First-principles data

Within transition-state theory on rev-vdW-DF2//r²SCAN+rVV10, acetylacetone (enol) adsorbed on bare Co(0001) (0.84 nm² cell, gas at 10 Pa) (remark: this method missed its lab check on desorption) is found to have a base-10 logarithm of the equilibrium fractional coverage of the intact adsorbate at 250 °C, without reactions of -5.3.
Trimethylindium adsorbed on bare (100) face of TiN (1.16 nm² cell, gas at 10 Pa) was studied in transition-state theory on rev-vdW-DF2//r²SCAN+rVV10 (remark: not checked against measurements), where its base-10 logarithm of the equilibrium fractional coverage of the intact adsorbate at 250 °C, without reactions equals -3.9.
Within transition-state theory on r²SCAN+rVV10, bis(ethylbenzene)molybdenum adsorbed on a full inhibitor layer of acetylacetone (enol) (bound by Hacac + NH2* → C5H7O2* + NH3; 3.4 per nm²) on amorphous Si3N4 with 4.3×10¹⁴ cm⁻² NH2 and 4.3×10¹⁴ cm⁻² NH (1.16 nm² cell, gas at 10 Pa) (remark: not checked against measurements; one patch of a glass that a learned potential made; the slab has a lower form; with estimated vibrations) is found to have a base-10 logarithm of the equilibrium fractional coverage of the intact adsorbate at 250 °C, without reactions of -7.2.
Mo(CO)6 adsorbed on a full inhibitor layer of 1,2,4-triazole (bound by triazole + OH* → C2H2N3* + H2O; 2.7 per nm²), less one molecule per cell, on a-Al2O3 with an OH site density of 7.2 sites/nm² (1.11 nm² cell, gas at 10 Pa) was studied in transition-state theory on ωB97M-V//r²SCAN+rVV10 (remark: not checked against measurements; one patch of a glass that a learned potential made; the slab has a lower form; with estimated vibrations), where its base-10 logarithm of the equilibrium fractional coverage of the intact adsorbate at 250 °C, without reactions equals -6.8.
Within transition-state theory on HSE06-D3(BJ)//r²SCAN+rVV10, trimethylaluminium adsorbed on amorphous HfO2 with 6.7 OH per nm² (1.19 nm² cell, gas at 10 Pa) (remark: not checked against measurements; one patch of a glass that a learned potential made) is found to have a base-10 logarithm of the equilibrium fractional coverage of the intact adsorbate at 250 °C, without reactions of 0.0.
MoO2Cl2 adsorbed on a full inhibitor layer of 1,3-dimethylimidazol-2-ylidene (bound by IMe → C5H7N2* + ½ H2; 2.6 per nm²), less one molecule per cell, on clean molybdenum (110) surface (1.54 nm² cell, gas at 10 Pa) was studied in transition-state theory on optB88-vdW//r²SCAN+rVV10 (remark: not checked against measurements; its electronic state is in doubt; with estimated vibrations), where its base-10 logarithm of the equilibrium fractional coverage of the intact adsorbate at 400 °C, without reactions equals 0.0.
HfCl4 adsorbed on a full inhibitor layer of aniline (bound by aniline + OH* → C6H6N* + H2O; 4.2 per nm²) on Cu2O(100) surface bearing 5.6 bridging OH groups per nm², representing the native oxide of copper (1.43 nm² cell, gas at 10 Pa) was studied in transition-state theory on r²SCAN+rVV10 (remark: not checked against measurements; the adsorbed precursor has a lower state, perhaps behind a barrier; with estimated vibrations), where its base-10 logarithm of the equilibrium fractional coverage of the intact adsorbate at 250 °C, without reactions equals -8.6.
HfI4 adsorbed on a full inhibitor layer of butylphosphonic acid (bound by BuPO3H2 → PC4H10O3* + ½ H2; 5.7 per nm²), less one molecule per cell, on clean ruthenium (0001) surface (1.57 nm² cell, gas at 10 Pa) was studied in transition-state theory on optB88-vdW//r²SCAN+rVV10 (remark: not checked against measurements; the reference layer relaxed to a lower form; with estimated vibrations), where its base-10 logarithm of the equilibrium fractional coverage of the intact adsorbate at 250 °C, without reactions equals -8.5.
Within transition-state theory on optB88-vdW//r²SCAN+rVV10, HfI4 adsorbed on a full inhibitor layer of 3-hexyne (bound by hexyne → C6H9* + ½ H2; 2.7 per nm²), less one molecule per cell, on clean copper (111) surface (1.48 nm² cell, gas at 10 Pa) (remark: not checked against measurements; the inhibitors move aside, over an unknown barrier; with estimated vibrations) is found to have a base-10 logarithm of the equilibrium fractional coverage of the intact adsorbate at 250 °C, without reactions of 0.0.
Tricarbonyl(trimethylenemethane)ruthenium adsorbed on a full inhibitor layer of butanethiol (bound by BuSH + OH* → C4H9S* + H2O; 3.8 per nm²) on disordered RuO2/Ru(0001) with 3.8 OH nm⁻², a stand-in for ruthenium's native oxide (1.57 nm² cell, gas at 10 Pa) was studied in transition-state theory on rev-vdW-DF2//r²SCAN+rVV10 (remark: not checked against measurements; its electronic state is in doubt; one patch of a glass that a learned potential made; with estimated vibrations), where its base-10 logarithm of the equilibrium fractional coverage of the intact adsorbate at 250 °C, without reactions equals -9.4.
Within transition-state theory on rev-vdW-DF2//r²SCAN+rVV10, tetrakis(dimethylamido)hafnium adsorbed on a full inhibitor layer of 2,2,6,6-tetramethyl-3,5-heptanedione (enol) (bound by Hthd + OH* → C11H19O2* + H2O; 1.4 per nm²) on a-SiO2 with an OH site density of 4.1 sites/nm² (1.45 nm² cell, gas at 10 Pa) (remark: not checked against measurements; one patch of a glass that a learned potential made; the reference layer relaxed to a lower form; the slab has a lower form; with estimated vibrations) is found to have a base-10 logarithm of the equilibrium fractional coverage of the intact adsorbate at 250 °C, without reactions of -8.7.
(cyclopentadienyl)tris(dimethylamido)zirconium adsorbed on a full inhibitor layer of aniline (bound by aniline → C6H6N* + ½ H2; 2.0 per nm²) on clean tungsten (110) surface (1.48 nm² cell, gas at 10 Pa) was studied in transition-state theory on rev-vdW-DF2//r²SCAN+rVV10 (remark: not checked against measurements; its electronic state is in doubt; with estimated vibrations), where its base-10 logarithm of the equilibrium fractional coverage of the intact adsorbate at 250 °C, without reactions equals -6.7.
Within transition-state theory on r²SCAN+rVV10, bis(ethylcyclopentadienyl)ruthenium adsorbed on a full inhibitor layer of butanethiol (bound by BuSH + OH* → C4H9S* + H2O; 2.7 per nm²), less one molecule per cell, on amorphous TiO2 with 4.1 OH per nm² (1.46 nm² cell, gas at 10 Pa) (remark: not checked against measurements; one patch of a glass that a learned potential made; with estimated vibrations) is found to have a base-10 logarithm of the equilibrium fractional coverage of the intact adsorbate at 250 °C, without reactions of -7.2.
Within transition-state theory on HSE06-D3(BJ)//r²SCAN+rVV10, SiCl4 adsorbed on Cl-capped silicon (100)-(2×1) surface, one Cl on each atom of the dimers (1.18 nm² cell, gas at 10 Pa) (remark: not checked against measurements) is found to have a base-10 logarithm of the equilibrium fractional coverage of the intact adsorbate at 250 °C, without reactions of -9.0.